First-principles data

| crystal | space group | system | method | remark | result |
|---|---|---|---|---|---|
| gaseous AlMe2(OSiH3) | - | name: dimethyl(siloxo)aluminium | binary-encounter-Bethe (BEB) theory on Hartree-Fock orbitals with an ωB97M-V threshold | not checked against measurements | maximum total electron-impact ionization cross section 13.9 Å²; electron energy E_max at peak ionization cross section 72 eV |
| step in which adsorbed CH3C(C)C(CH)CH2 and adsorbed O react to give adsorbed CH3C(C)C(C)CH2 and adsorbed OH on Ru(10-15) | - | - | r2SCAN+rVV10//rev-vdW-DF2 | not checked against measurements | reaction energy relative to isolated adsorbed species, without coadsorbate interactions -0.43 eV |
| β-Si3N4 (0001) facet functionalized with NH2 at 6.0/nm² and NH at 6.0/nm² | - | surface N atom (bonded to 2 H and Si, and to Hf of the adsorbate; donating an H bond to N; 0.1 Å above the adsorbate-free surface's top heavy atom; one of 2 alike) beside the adsorbed product of the step N-H* + N-Hf(NH2)3* → (N)2Hf(NH2)2* + NH3 (earlier: HfCl4 binds at N-H and loses Cl as HCl, then NH3 replaces the grafted group's Cl with NH2, releasing HCl (three times)), surface concentration Γ = 0.67 nm⁻² | r2SCAN ΔSCF on r2SCAN+rVV10 geometries | its lab check passed, but had no case like this; the product may have lower forms | N 1s BE (vs. E_vac of the adsorbate-free surface, one-point calibration to experiment) 402.59 eV; XPS chemical shift of N 1s from the substrate component 2.17 eV; initial-state contribution to the substrate-referenced nitrogen 1s binding-energy shift 1.38 eV; core-hole screening contribution to the N 1s BE shift relative to the substrate signal 0.79 eV |
| polar Pca2₁ phase of Hf0.5Zr0.5O2 with 6.25 cat.% La and compensating vacancies on 1.56% of O sites | - | on a (111) polar-phase template at -2% epitaxial strain, in its own energetically favored orientation, one Hf15Zr15La2O63 quasirandom configuration | r2SCAN | not checked against measurements | energy relative to the polar orthorhombic Pca2_1 film 0.0 meV per formula unit |
| GaAs | F-43m | Frank partial of vacancy type, Burgers vector 1/3⟨111⟩, line along ⟨110⟩, fault plane (111), lowest core structure found, dipole array with cores 18 Å apart | r2SCAN | not checked against measurements | most acute bond angle at the gallium core 75 degrees; max. bond angle, Ga dislocation core 157 degrees; minimum Voronoi atomic volume deviation from the bulk value in the Ga dislocation core -7.1 %; maximum Voronoi volumetric strain of an atom at the Ga core, relative to bulk 14.7 % |
| OH-terminated a-WO3 (4.1 OH/nm²) as a model for tungsten native oxide | - | reaction Ru(EtCp)2 → C14H17Ru* + H* (by C-H scission; Ru(EtCp)2 = bis(ethylcyclopentadienyl)ruthenium), 1.46 nm² surface unit cell | r2SCAN+rVV10 | this method missed its lab check on barriers; a higher saddle may lie on the way; an unconfirmed saddle; one patch of a glass that a learned potential made | activation barrier from the adsorbed state 1.69 eV; E_TS − E(separated reactants) 0.52 eV |
| NbOCl2 + Cl⁻ channel of DEA to gaseous NbOCl3 | - | - | B2GP-PLYP-D3(BJ)//ωB97X-D3(BJ) | not checked against measurements | thermodynamic energy threshold E_thr at 0 K 1.04 eV |
| clean Rh(111) | - | reaction N2H4 → NHNH2* + H* (dissociative adsorption), surface cell area 0.99 nm² | r2SCAN+rVV10 | r2SCAN+rVV10's magnetism here may be an artefact | transition-state interatomic distance of the H–N bond broken in the reaction 1.55 Å; lower bound on the TS imaginary frequency 887 cm⁻¹ |